DFT results

When YSc5Pd6 (Cmmm, orthorhombic) is calculated with DFT-r2SCAN, the reflectance (450 nm) is 26 %, the reflectance (550 nm) is 41 %, the reflectance (633 nm) is 60 % and the reflectance (650 nm) is 63 %.

We ran DFT-r2SCAN on SrCa8Pd6 (R-3) and found that its nearest neighbours (Ca–Pd) is 2.99 Å and its nearest neighbours (Sr–Pd) is 3.11 Å.

We ran DFT-r2SCAN on Zr2CoRhBi2 (Pm, monoclinic) and found that its bulk modulus is 132 GPa.

When C7H5BrClNO2 (P1, triclinic) is calculated with r2SCAN+rVV10, the electrons per atom (filled shells, N 2p) is 3.5, the band centre from the valence band top (filled shells, N 2p) is -3.29 eV, the electrons per atom (filled shells, Br 4p) is 5.0, the band centre from the valence band top (filled shells, Br 4p) is -1.85 eV, the electrons per atom (filled shells, Cl 3p) is 5.0 and the band centre from the valence band top (filled shells, Cl 3p) is -2.62 eV.

When GdBiF6 (Amm2, orthorhombic) is calculated with DFT-r2SCAN, the formation energy is -3.5 eV/atom.

When Ta2CrRu5B2 (P4/mbm, tetragonal) is calculated with DFT-r2SCAN, the states at the Fermi level is 0.35 per eV per atom.

When Pd8Al2Te (C2/m, monoclinic) is calculated with DFT-r2SCAN, the elastic constant (C11) is 130 GPa, the elastic constant (C12) is 119 GPa, the elastic constant (C13) is 117 GPa, the elastic constant (C22) is 201 GPa, the elastic constant (C23) is 148 GPa and the elastic constant (C33) is 191 GPa.

When Zr2Pt2Ga (C2/c, monoclinic) is calculated with DFT-r2SCAN, the resistivity times mean free path along worst axis is 20.8 ×10⁻¹⁶ Ω m².

We ran r2SCAN+SOC on Cs2AgGaCl6 (Fm-3m, cubic) and found that its r2SCAN gap with the coupling is 1.44 eV.

We ran DFT-HSE06 on CaSnRuO6 (P-31c, trigonal) and found that its computed band gap is 0.0 eV.

When CaRu2AsP (I4mm, tetragonal) is calculated with DFT-r2SCAN, the plasma frequency is 3.96 eV, the rms Fermi velocity is 6.26 ×10⁵ m/s, the resistivity times mean free path is 19.9 ×10⁻¹⁶ Ω m², the lowest plasma frequency is 3.58 eV, the highest plasma frequency is 4.61 eV and the resistivity times mean free path along best axis is 15.3 ×10⁻¹⁶ Ω m².

When ThSi2-type yttrium disilicide is calculated with DFT-r2SCAN, the bulk modulus is 92 GPa.